Computed values

amorphous oxide with a metal composition of In:Ga:Zn = 1:3:6, Zn atom (with a share of the trapped electrons; neighbours O at 2.01, 2.04 and 2.08 Å; nearest metal Zn at 2.66 Å; 1.73 Å from the defect) at an O vacancy (charge 0; the missing O was bonded to 1 Ga and 3 Zn; nearest metals Zn at 1.7 Å, Zn at 1.7 Å, Zn at 1.9 Å, Ga at 2.1 Å and Ga at 3.3 Å) by HSE06 ΔSCF on r²SCAN geometries (remark: not checked against measurements; a learned potential made the glass) => Zn 2p core-level binding energy shift relative to the Zn average in the defect-free film -0.11 eV
zinc blende ZnSe in F-43m, V_Zn-V_Se, charge 0, atom: Zn with 4 Se at 2.40 to 2.49 Å, 3.9 Å from the defect by PBEsol ΔSCF on r²SCAN geometries (remark: such values missed their lab check, which had only other elements) => E_B(Zn 2p) − E_B(Zn 2p, perfect crystal) -0.30 eV
a-Ga-Zn-O (cation ratio Ga:Zn = 1:1), Zn atom (neighbours O at 1.92, 2.09 and 2.11 Å; H at 1.71 Å; nearest metal Zn at 2.72 Å; 1.71 Å from the defect) at an O vacancy holding two H (charge 0; as two H on metals; the missing O was bonded to 1 Ga and 2 Zn; nearest metals Ga at 1.8 Å, Zn at 2.0 Å, Zn at 2.1 Å, Zn at 2.8 Å and Zn at 3.7 Å) by LAK ΔSCF on r²SCAN geometries (remark: not checked against measurements; a learned potential made the glass) => Zn 2p core-level binding energy shift relative to the Zn average in the defect-free film 0.04 eV
amorphous In-Zn oxide (In:Zn = 2:1), Zn atom (neighbours O at 1.94, 1.98, 1.98 and 2.01 Å; nearest metal In at 2.95 Å), defect-free, quenched sample 6 by HSE06 ΔSCF on r²SCAN geometries (remark: not checked against measurements; a learned potential made the glass) => Zn 2p core-level binding energy shift relative to the Zn average in the defect-free film 0.08 eV
a-In-Zn-O (cation ratio In:Zn = 1:5), Zn atom (with a share of the trapped electrons; neighbours O at 1.93, 1.98 and 2.07 Å; nearest metal Zn at 2.43 Å; 1.5 Å from the defect) at an O vacancy (charge 0; the missing O was bonded to 1 In and 3 Zn; nearest metals Zn at 1.3 Å, Zn at 1.5 Å, Zn at 2.1 Å, In at 2.6 Å and In at 3.4 Å) by LAK ΔSCF on r²SCAN geometries (remark: not checked against measurements; a learned potential made the glass; includes a lasting rearrangement of the glass) => Zn 2p core-level binding energy shift relative to the Zn average in the defect-free film -0.28 eV
low-density amorphous InGaZnO4 (4.75 g/cm³), nearest metal to an H on metal at an O vacancy holding one H (charge -1; with two electrons trapped on metals) by HSE06 ΔSCF on r²SCAN geometries (remark: not checked against measurements; a learned potential made the glass; without the cell's charged background, about 0.2 eV higher per unit of positive charge; some sites may ionize in a larger cell; most sites are probably less stable than at charge +1) => Zn 2p ⟨ΔE_b⟩ over 5 Zn sites (zero at the mean Zn binding energy of the film without defects) -0.18 eV, Zn 2p CLS (min. of 5 Zn sites, site BE minus average Zn BE in the defect-free film) -0.84 eV, Zn 2p BE shift vs. the defect-free film's Zn mean (highest of 5 sites occupied by Zn) 0.30 eV
amorphous SiO2 on amorphous InGaZnO4 (model 2), Zn atom (bonded to 4 O at 1.86 to 2.21 Å; 2.7 Å from the defect's centre; 1.2 Å into the amorphous InGaZnO4 from the interface) at an O vacancy with added N (charge +5; 2.8 Å into the amorphous InGaZnO4 from the interface) in a stack by r²SCAN ΔSCF on HSE06 geometries (remark: atoms' shifts narrowly missed their lab check; one small model of the interface; includes a wider rearrangement of the stack; an unsure alignment; atoms move off their sites; the defect has rebonded away from its first site) => ΔE_B(Zn 2p) relative to the same atom in the defect-free system 1.41 eV
amorphous oxide with a metal composition of In:Ga:Zn = 5:1:6, Zn atom (with a share of the trapped electrons; neighbours O at 2.08, 2.11 and 2.17 Å; nearest metal Zn at 2.60 Å; 1.56 Å from the defect) at an O vacancy (charge 0; the missing O was bonded to 4 Zn; nearest metals Zn at 1.6 Å, Zn at 1.6 Å, Zn at 1.7 Å, Zn at 2.1 Å and Ga at 3.5 Å) by HSE06 ΔSCF on r²SCAN geometries (remark: not checked against measurements; a learned potential made the glass) => Zn 2p core-level binding energy shift relative to the Zn average in the defect-free film 0.54 eV
a-In-Zn-O (cation ratio In:Zn = 1:3), Zn atom (neighbours O at 1.92, 1.97 and 2.27 Å; H at 1.59 Å; nearest metal Zn at 2.56 Å; 1.59 Å from the defect) at interstitial H (charge -1; as H on metal; nearest metals Zn at 1.6 Å, Zn at 1.7 Å, In at 3.0 Å, Zn at 3.0 Å and In at 3.1 Å) by r²SCAN ΔSCF (remark: not checked against measurements; a learned potential made the glass; the structure isn't a minimum in HSE06; usually not the lowest form at this charge; without the cell's charged background, about 0.2 eV higher per unit of positive charge) => Zn 2p core-level binding energy shift relative to the Zn average in the defect-free film 0.36 eV
cubic ZnS, V_Zn-V_S, charge 0, atom: Zn with 4 S at 2.27 to 2.38 Å, 3.7 Å from the defect by HSE06 ΔSCF on r²SCAN geometries (remark: such values missed their lab check, which had only other elements) => E_B(Zn 2p) − E_B(Zn 2p, perfect crystal) -0.40 eV
amorphous oxide with a metal composition of In:Ga:Zn = 1:1:2, Zn atom (neighbours O at 1.90, 1.94 and 2.05 Å; H at 1.68 Å; nearest metal Zn at 2.74 Å; 1.68 Å from the defect) at an O vacancy holding two H (charge +2; as one H on metal and a hydroxyl; the missing O was bonded to 1 In, 1 Ga and 2 Zn; nearest metals Zn at 2.0 Å, Zn at 2.0 Å, In at 2.2 Å, Ga at 2.4 Å and Zn at 3.4 Å) by r²SCAN ΔSCF (remark: not checked against measurements; a learned potential made the glass; without the cell's charged background, about 0.2 eV higher per unit of positive charge) => Zn 2p core-level binding energy shift relative to the Zn average in the defect-free film 0.50 eV
a-Ga-Zn-O (cation ratio Ga:Zn = 1:5), Zn atom (neighbours O at 2.00, 2.01, 2.02 and 2.16 Å; H at 1.77 Å; nearest metal Zn at 2.92 Å; 1.77 Å from the defect) at interstitial H (charge -1; as H on metal; nearest metals Zn at 1.8 Å, Zn at 1.8 Å, Zn at 2.6 Å, Zn at 2.8 Å and Zn at 2.8 Å) by HSE06 ΔSCF on r²SCAN geometries (remark: not checked against measurements; a learned potential made the glass; usually not the lowest form at this charge; without the cell's charged background, about 0.2 eV higher per unit of positive charge) => Zn 2p core-level binding energy shift relative to the Zn average in the defect-free film -0.52 eV
amorphous Ga-Zn oxide (Ga:Zn = 1:2), Zn atom (with a share of the trapped electrons; neighbours O at 1.93, 2.02 and 2.17 Å; nearest metal Zn at 2.43 Å; 1.61 Å from the defect) at an O vacancy with one H 2.6 Å away (charge -1; as H on metal; the missing O was bonded to 4 Zn; the metals nearest to the vacant site are Zn at 1.5 Å, Zn at 1.6 Å, Zn at 1.8 Å, Zn at 2.1 Å and Zn at 3.5 Å) by HSE06 ΔSCF on r²SCAN geometries (remark: not checked against measurements; a learned potential made the glass; metals trap two of the electrons, and in HSE06 such forms are almost never as stable as charge +1; without the cell's charged background, about 0.2 eV higher per unit of positive charge) => Zn 2p core-level binding energy shift relative to the Zn average in the defect-free film -0.23 eV
amorphous In-Ga-Zn oxide (In:Ga:Zn = 1:4:1), Zn atom (neighbours O at 1.91, 1.96, 2.02 and 2.08 Å; nearest metal Ga at 2.80 Å), defect-free, quenched sample 7 by r²SCAN ΔSCF (remark: not checked against measurements; a learned potential made the glass) => Zn 2p core-level binding energy shift relative to the Zn average in the defect-free film 0.29 eV
amorphous oxide with a metal composition of In:Ga:Zn = 2:1:3, Zn atom (neighbours O at 1.91, 1.92, 2.11 and 2.13 Å; nearest metal Ga at 2.88 Å; 3.93 Å from the defect) at an O vacancy (charge +2; the missing O was bonded to 1 In, 1 Ga and 2 Zn; nearest metals Zn at 2.2 Å, Ga at 2.3 Å, Zn at 2.4 Å, In at 2.6 Å and Zn at 3.4 Å) by r²SCAN ΔSCF (remark: not checked against measurements; a learned potential made the glass; without the cell's charged background, about 0.2 eV higher per unit of positive charge) => Zn 2p core-level binding energy shift relative to the Zn average in the defect-free film 0.10 eV